Simulation summary

r²SCAN+rVV10 run on RuAl(110) (clean surface), surface Ru atom (bonded to H, 6 Al and 4 Ru; level with the adsorbate-free surface's top heavy atom) beside intact adsorbed dicobalt hexacarbonyl tert-butylacetylene, coverage 1.00 per nm² (remark: partly dissociated, with a bond stretched by over 18%; at best metastable, as a reacted form is lower) finished: ruthenium–hydrogen bond length = 1.98 Å, shortest Ru–Al bond length = 2.52 Å, length of the longest ruthenium–aluminum bond = 2.59 Å, shortest Ru–Ru bond length = 2.98 Å, maximum Ru–Ru bond length = 3.05 Å